Calculated properties

Task: estimate the binary-encounter-Bethe (BEB) theory on G0W0 levels//ωB97X-D3(BJ) result for gaseous IrCl(PF3)2 (name: chlorobis(trifluorophosphine)iridium) (remark: not checked against measurements).
Answer: maximum total electron-impact ionization cross section 20.9 Å² and electron energy at which the ionization cross section peaks 92 eV

Q: What does binary-encounter-Bethe (BEB) theory on G0W0 levels//ωB97X-D3(BJ) give for gaseous CoCl2(C2H4) (name: dichloro(ethylene)cobalt) (remark: not checked against measurements)?
A: The maximum total electron-impact ionization cross section is 14.9 Å² and the electron energy at which the ionization cross section peaks is 80 eV.

Q: What does binary-encounter-Bethe (BEB) theory on Hartree-Fock orbitals with an ωB97M-V threshold give for gaseous MnCp(CO)(NCMe) (name: (acetonitrile)(carbonyl)(cyclopentadienyl)manganese) (remark: not checked against measurements; a ground state's spin is unsure)?
A: The maximum total electron-impact ionization cross section is 22.8 Å² and the electron energy at which the ionization cross section peaks is 82 eV.

Q: What does binary-encounter-Bethe (BEB) theory on G0W0 levels//ωB97X-D3(BJ) give for gaseous WO2Me2 (name: dimethyldioxotungsten) (remark: not checked against measurements)?
A: The maximum total electron-impact ionization cross section is 14.0 Å² and the electron energy at which the ionization cross section peaks is 80 eV.

Q: What does binary-encounter-Bethe (BEB) theory on Hartree-Fock orbitals with an ωB97M-V threshold give for gaseous AlCl2(OSiH3) (name: dichloro(siloxo)aluminium) (remark: this method missed its lab check)?
A: The maximum total electron-impact ionization cross section is 13.4 Å².